r2SCAN run on amorphous In-Zn mixed oxide with a molar In-to-Zn ratio of 2:1, In atom (bonded to 4 O at 2.05 to 2.17 Å), defect-free, melt-quenched sample 4 (remark: such values missed their lab check, which had only other elements; a learned potential made the glass) finished: ¹¹⁵In quadrupolar coupling constant C_Q = -287 MHz, quadrupolar asymmetry = 0.51
r2SCAN run on amorphous In-Zn mixed oxide with a molar In-to-Zn ratio of 5:1, In atom (with a share of the trapped electrons; neighbours O at 2.07, 2.26 and 2.28 Å; nearest metal In at 2.93 Å; 2.61 Å from the defect) at interstitial H (charge -1; as a hydroxyl; nearest metals In at 2.6 Å, In at 2.6 Å, In at 2.7 Å, Zn at 2.9 Å and In at 2.9 Å) (remark: such values missed their lab check, which had only other elements; a learned potential made the glass; it may ionize in a larger cell; metals trap two of the electrons, and in HSE06 such forms are almost never as stable as charge +1; includes a lasting rearrangement of the glass) finished: ¹¹⁵In quadrupolar coupling constant C_Q = -422 MHz, quadrupolar asymmetry = 0.55
HSE06 on r2SCAN geometries run on amorphous In2O3, In atom (bonded to 6 O at 2.08 to 2.48 Å), defect-free, quenched sample 5 (remark: such values missed their lab check, which had only other elements; a learned potential made the glass) finished: ¹¹⁵In quadrupolar coupling constant C_Q = 228 MHz
LAK on r2SCAN geometries run on amorphous In-Ga mixed oxide with a molar In-to-Ga ratio of 3:1, In atom (bonded to 5 O; to 6 O without the defect; 2.51 Å from the defect) at an O vacancy (charge +2; the missing O was bonded to 4 In; nearest metals In at 2.5 Å, In at 2.6 Å, In at 2.7 Å, In at 2.8 Å and Ga at 2.9 Å) (remark: such values missed their lab check, which had only other elements; a learned potential made the glass) finished: ¹¹⁵In quadrupolar coupling constant C_Q = -364 MHz
HSE06 on r2SCAN geometries run on amorphous In-Ga mixed oxide with a molar In-to-Ga ratio of 2:1, In atom (bonded to 6 O; 3.35 Å from the defect) at interstitial H (charge -1; as H on metal; nearest metals In at 1.9 Å, In at 2.0 Å, In at 2.3 Å, Ga at 3.2 Å and In at 3.3 Å) (remark: such values missed their lab check, which had only other elements; a learned potential made the glass; usually not the lowest form at this charge) finished: ¹¹⁵In quadrupolar coupling constant C_Q = -228 MHz
r2SCAN run on a-InGaZnO (In:Ga:Zn = 3:1:1), In atom (bonded to 5 O; 3.60 Å from the defect) at an O vacancy holding two H (charge +2; as one H on metal and a hydroxyl; the missing O was bonded to 1 In and 2 Ga; nearest metals Ga at 1.9 Å, Ga at 2.2 Å, In at 2.8 Å, In at 3.4 Å and In at 3.5 Å) (remark: such values missed their lab check, which had only other elements; a learned potential made the glass) finished: ¹¹⁵In quadrupolar coupling constant C_Q = 59 MHz, quadrupolar asymmetry = 0.81